LaGdIr6B4 (P6/mmm)
functional: r2SCAN
magnetization M: 0.59 μ_B/atom